[PBEsol] InGaO3 in Cm, uniaxially strained by -0.75% along [010]: theoretical E_g = 1.39 eV; vs measured: unstrained InGaO3 (β-Ga2O3 type, C2/m): band gap 3.3 eV (approximate)
[PBE] Ag2CuSn in Pmn2_1, -2.4% equibiaxial strain in (001): theoretical E_g = 0.00 eV
[PBEsol] chalcopyrite AgGaS2, +3% equibiaxial strain in (001): theoretical E_g = 0.73 eV; vs measured: unstrained AgGaS2 (I-42d): band gap 2.73 eV
[PBEsol] ordered InSb0.25As0.75 in P3m1, -1.6% equibiaxial strain in (0001): theoretical E_g = 0.00 eV